Formula & Symmetry & Case & Functional & Remark & Mean electron mass [m_e] \\
\hline
indium gallium telluride In$_3$GaTe$_4$ & #156 & -3% equibiaxial strain in (0001) & TASK & - & 0.44 \\
chromium trioxide & #40 & -3.6% equibiaxial strain in (001) & vdW-DF2 & doubtful: the k-points may have missed a band edge, or a crossing of bands & 5.02 \\
tungsten molybdenum telluride WMoTe$_4$ & #51 & - & rev-vdW-DF2 & doubtful & 0.47 \\
calcium strontium titanium oxide CaSrTi$_2$O$_6$ & #123 & at 6 GPa & DFT-PBEsol & - & 0.51 \\
CdZn3S2Se2 & Cmm2 & +1.6% biaxial strain in the (100) plane & DFT-PBE & - & 0.11 \\
B$_{4}$C$_{4}$CuLi$_{3}$ & P2/m & - & AM05 & doubtful: the gap is so narrow that the bands may be inverted & 0.19 \\
Ti$_2$N$_2$FBr & #25 & - & PBE+D3(BJ) & doubtful & 0.39 \\
yttrium gallium aluminum nitride YGaAl$_2$N$_4$ & #111 & - & WC & - & 0.23 \\
zinc indium aluminum oxide Zn$_2$InAl$_3$O$_8$ & #166 & - & DFT-PBEsol & - & 0.30 \\
LiCu2SbI6 & P4/m & - & DFT-PBE & doubtful: the gap is so narrow that the bands may be inverted & 0.04 \\
scandium gallium aluminum nitride ScGa$_4$AlN$_6$ & #156 & - & DFT-r2SCAN & - & 0.22 \\
SnGeSi$_4$N$_8$ & #6 & - & DFT-PBEsol & - & 0.42 \\
hafnium zirconium titanium oxide HfZr$_2$TiO$_8$ & #35 & -1.5% equibiaxial strain in (001) & DFT-PBEsol & doubtful & 1.28 \\
lithium tantalum niobium oxide Li$_2$TaNbO$_6$ & #12 & +1.2% strain applied along the [100] axis & DFT-PBEsol & doubtful & 3.71 \\
Pb3Zr2O7 & I4/mmm & - & mBJ & - & 0.50 \\
In$_2$SeS & #160 & - & DFT (LDA) & - & 0.09 \\